Crystal, Space group, Case, measured, Method, Remark, Calculated band gap E_g [eV]
CaGa₂Te₄, "Cccm, No. 66", -, -, HSE06@PBE, -, 0.94
Cs3InF6, I4/mmm, -, -, SCAN, -, 5.44
Ag9Cu, C2/m, at 16 GPa, -, DFT (LDA), -, 0.00
CaPbTe₂, "P4/mmm, No. 123", lattice parameters set to CaSnTe₂ values, -, vdW-DF-cx, doubtful, 1.03
Sr2Pt4SnGeSi2, P-4m2, at 4 GPa, -, DFT (r2SCAN), -, 0.00
In₃Ga₄PAs₆, "R3m, No. 160", -, -, hybrid DFT (HSE06), -, 0.61
C20H14F4O4, P-1, at 2 GPa, -, DD-r²SCANH, -, 4.71
VPd₅, "Cmmm, No. 65", under biaxial strain of -2.4% in the (100) plane, -, DFT-PBEsol, -, 0.00
C₃H₆O, "P2₁/c, No. 14", at 3 gigapascals, -, PBE0-1/3, -, 6.89
NaErTe2, R-3m, -, -, DFT-PBEsol, -, 0.00
Y6ScAlN8, P2/m, -, -, evGW@r²SCAN, -, 0.89
MgTaAu₆, "P4/mmm, No. 123", under biaxial strain of +2.4% in the (100) plane, -, hybrid DFT (HSE06), -, 0.00
SnPt₂S₄Se₂, "P3m1, No. 156", -, -, hybrid DFT (HSE06), -, 1.15
LuSb2O4Cl, P4/mmm, -, -, r²SCAN+SOC, -, 1.18
NaAgZn2F6, P4/mmm, -, -, SG4, -, 2.03
Ag₇Sn, "Fmmm, No. 69", -, -, hybrid DFT (HSE06), -, 0.00
Fe₂Ir₄Au₃, "C2/m, No. 12", -, -, HISS, -, 0.00
In₃GaTeSe₂S, "P2/m, No. 10", sheared by +1.5% between the [100] and [010] axes, -, HSE06+D3, -, 1.19
In₃Y₄BN₈, "P3m1, No. 156", at 2.5 gigapascals, -, hybrid DFT (HSE06), -, 1.12
ordered Ba₀.₅Ca₀.₅N₂, "C2, No. 5", -, -, DFT (r2SCAN), -, 0.00
WIn₈, "I4/mmm, No. 139", -, -, DFT-PBEsol, -, 0.00
Ti₂V₂SiGe, "I4mm, No. 107", lattice parameters set to Hf₂V₂SiGe values, -, GAM, -, 0.00
InSeO₃Cl, "P2₁/m, No. 11", -, -, B1WC, -, 3.93
Pd4CoIr7, C2, -, -, hybrid DFT (HSE06), -, 0.00
VNi2Si3, Fmmm, -, -, DFT (r2SCAN), -, 0.00
MgScHf, "I4mm, No. 107", -, -, HSEsol, -, 0.00
BaCu₂GeS₄, "I4̄2m, No. 121", -, BaCu2GeS4 (trigonal): band gap 2.49 eV (single crystal), hybrid DFT (HSE06), -, 2.07
IrCu4Ag, P3m1, "+3% uniaxial strain along [11-20], other dimensions held", -, DFT (r2SCAN), -, 0.00
SbSe₂, "P6₃/mmc, No. 194", -, -, r²SCAN+D3(BJ), -, 0.00
Ca₂CdO₃, "P3̄m1, No. 164", -, -, GW (G0W0@r²SCAN), -, 4.19
YInCO, "P6₃mc, No. 186", -, -, hybrid DFT (HSE06), -, 1.95
ordered Sc₀.₅In₀.₅N, "P3m1, No. 156", -3.6% axial strain in the [0001] direction, -, hybrid DFT (HSE06), -, 1.75